transition-state theory on optB88-vdW//r2SCAN+rVV10 run on clean Cu(111), H2O adsorbed on a full inhibitor layer of diethyl sulfide (bound by Et2S → C4H9S* + ½ H2; 2.7 per nm²), 1.48 nm² cell, gas at 10 Pa (remark: r2SCAN+rVV10 missed its lab check on layers' densities and losses) finished: log10 θeq of the intact molecule at 250 °C, neglecting reactions = -7.5
transition-state theory on HSE06-D3(BJ)//r2SCAN+rVV10 run on Si-H/NH-terminated β-Si₃N₄(0001) (6.0 and 6.0 nm⁻², respectively), MoF6 adsorbed, 1.50 nm² cell, gas at 10 Pa (remark: not checked against measurements; includes a rearrangement of the surface; the adsorbed molecule has a nearly broken bond) finished: log10 θeq of the intact molecule at 250 °C, neglecting reactions = 0.0
transition-state theory on rev-vdW-DF2//r2SCAN+rVV10 run on TiN(111) with θ(O) = 1 at the next N sites and θ(H) = 1/3 on top of the O, bis(ethylcyclopentadienyl)ruthenium adsorbed on a full inhibitor layer of 3-hexyne (bound by hexyne + H* → C6H11*; 3.1 per nm²), 1.62 nm² cell, gas at 10 Pa (remark: not checked against measurements; with estimated vibrations) finished: log10 θeq of the intact molecule at 250 °C, neglecting reactions = -9.6
transition-state theory on r2SCAN+rVV10 run on (2×1) oxygen-covered Mo(110) surface (½ ML in threefold sites), MoCl5 adsorbed on a full inhibitor layer of aniline (bound by aniline → C6H6N* + ½ H2; 3.9 per nm²), less one molecule per cell,, 1.82 nm² cell, gas at 10 Pa (remark: not checked against measurements; the adsorbed precursor is ionized, so this holds only at about one per cell; with estimated vibrations) finished: log10 θeq of the intact molecule at 400 °C, neglecting reactions = -3.6
transition-state theory on ωB97M-V//r2SCAN+rVV10 run on hydroxylated monoclinic HfO₂(-111) surface with 2.3 terminal and 2.3 bridging OH groups per nm², Mo(CO)6 adsorbed, 1.31 nm² cell, gas at 10 Pa (remark: not checked against measurements) finished: log10 θeq of the intact molecule at 250 °C, neglecting reactions = -5.3
transition-state theory on rev-vdW-DF2//r2SCAN+rVV10 run on clean W(110), H2O adsorbed on a full inhibitor layer of butanoic acid (bound by nPrCOOH → C4H7O* + O* + ½ H2; 4.0 per nm²), 1.48 nm² cell, gas at 10 Pa (remark: r2SCAN+rVV10 missed its lab check on layers' densities and losses) finished: log10 θeq of the intact molecule at 250 °C, neglecting reactions = -8.8
transition-state theory on r2SCAN+rVV10 run on amorphous Al₂O₃ with 7.2 OH/nm², H2 adsorbed on a full inhibitor layer of butanoic acid (bound by nPrCOOH + OH* → C4H7O2* + H2O; 4.5 per nm²), 1.11 nm² cell, gas at 10 Pa (remark: this method missed its lab check on layers' densities and losses; one patch of a glass that a learned potential made; the reference surface relaxed to a lower form; the slab has a lower form) finished: log10 θeq of the intact molecule at 250 °C, neglecting reactions = -8.5
transition-state theory on optB88-vdW//r2SCAN+rVV10 run on amorphous WO₃ with 4.1 OH/nm² (model of the native oxide on W), HfCl4 adsorbed on a full inhibitor layer of trimethoxy(propyl)silane (bound by Si(nPr)(OMe)3 + H* → SiC5H13O2* + CH4O; 2.0 per nm²), less one molecule per cell,, 1.46 nm² cell, gas at 10 Pa (remark: not checked against measurements; one patch of a glass that a learned potential made; with estimated vibrations) finished: log10 θeq of the intact molecule at 250 °C, neglecting reactions = 0.0